Calculated properties

| crystal | space group | system | functional | remark | result |
|---|---|---|---|---|---|
| Nb2C | P-3m1 | -3.6% uniaxial strain along [0001] | CHGNet 0.3.0 (machine-learned potential) | - | volume 14.4 Å³ per atom |
| rhombohedral Ga1 Si1 Ta2 | R3m, No. 160 | - | HSE06 hybrid DFT | - | density of states within about 0.2 eV of the Fermi level 0.465 states/eV per atom; mean Fermi velocity 4.935 10⁵ m/s |
| hexagonal Ge1 Nb1 Ni1 | P-62m, No. 189 | - | r2SCAN meta-GGA | - | formation energy -0.45 eV per atom |
| orthorhombic C3 Hf2 N1 V2 | Pmmm, No. 47 | - | GGA-PBEsol | - | elastic Debye temperature 652.7 K |
| trigonal Cd1 Cl6 Cs1 Ga1 | P312, No. 149 | - | MS-B86bl | - | volume 34.7 Å³ per atom |
| rhombohedral aluminum monoselenide | R3m, No. 160 | - | rev-vdW-DF2 | - | volume 25.2 Å³ per atom |
| hexagonal Mo3 Ru5 | P-6m2, No. 187 | - | rev-vdW-DF2 | - | density of states within about 0.2 eV of the Fermi level 0.929 states/eV per atom |
| tetragonal Cd1 Zr1 | P4/nmm, No. 129 | - | HSE06 hybrid DFT | doubtful: it includes the strain energy of another functional's geometry | formation energy -0.13 eV per atom |